First-principles data

We ran DFT (r2SCAN) on tetragonal TiTaC<sub>2</sub> [P4/mmm] and found that its reflectance (450 nm) is 37 %, its reflectance (550 nm) is 32 %, its reflectance (633 nm) is 32 % and its reflectance (650 nm) is 33 %.
We ran DFT (r2SCAN) on Y3Pt4Al4 [Immm] and found that its reflectance (450 nm) is 48 %, its reflectance (550 nm) is 52 %, its reflectance (633 nm) is 59 % and its reflectance (650 nm) is 60 %.
We ran DFT (r2SCAN) on SrPd5Si2 [Immm] and found that its reflectance (450 nm) is 52 %, its reflectance (550 nm) is 56 %, its reflectance (633 nm) is 57 % and its reflectance (650 nm) is 57 %.
We ran DFT (r2SCAN) on SmPdSi [Pnma] and found that its reflectance (450 nm) is 39 %, its reflectance (550 nm) is 43 %, its reflectance (633 nm) is 45 % and its reflectance (650 nm) is 46 %.
When hexagonal Sc<sub>4</sub>SnSiC<sub>2</sub> [P-6m2] is calculated with DFT (r2SCAN), the reflectance (450 nm) is 45 %, the reflectance (550 nm) is 55 %, the reflectance (633 nm) is 55 % and the reflectance (650 nm) is 55 %.
We ran DFT (r2SCAN) on hexagonal Hf<sub>4</sub>SiN<sub>3</sub> [P6<sub>3</sub>/mmc] and found that its reflectance (450 nm) is 72 %, its reflectance (550 nm) is 69 %, its reflectance (633 nm) is 66 % and its reflectance (650 nm) is 66 %.
We ran DFT (r2SCAN) on CaMg3Zn [P21/m] and found that its reflectance (450 nm) is 75 %, its reflectance (550 nm) is 76 %, its reflectance (633 nm) is 76 % and its reflectance (650 nm) is 76 %.
When ZrIr3B4 [P63/m] is calculated with DFT (r2SCAN), the reflectance (450 nm) is 46 %, the reflectance (550 nm) is 49 %, the reflectance (633 nm) is 49 % and the reflectance (650 nm) is 49 %.
We ran DFT (r2SCAN) on tetragonal BaMgZn<sub>2</sub>Al [I-4m2] and found that its reflectance (450 nm) is 58 %, its reflectance (550 nm) is 60 %, its reflectance (633 nm) is 56 % and its reflectance (650 nm) is 55 %.
We ran DFT (r2SCAN) on tetragonal Y<sub>4</sub>Mg<sub>3</sub>Ir [P4/mmm] and found that its reflectance (450 nm) is 48 %, its reflectance (550 nm) is 48 %, its reflectance (633 nm) is 52 % and its reflectance (650 nm) is 53 %.
When tetragonal Mn<sub>6</sub>NiPt [P4/mmm] is calculated with DFT (r2SCAN), the reflectance (450 nm) is 54 %, the reflectance (550 nm) is 53 %, the reflectance (633 nm) is 50 % and the reflectance (650 nm) is 50 %.
When trigonal BaMgGa<sub>2</sub>Sn<sub>2</sub> [P-3m1] is calculated with DFT (r2SCAN), the reflectance (450 nm) is 67 %, the reflectance (550 nm) is 67 %, the reflectance (633 nm) is 63 % and the reflectance (650 nm) is 62 %.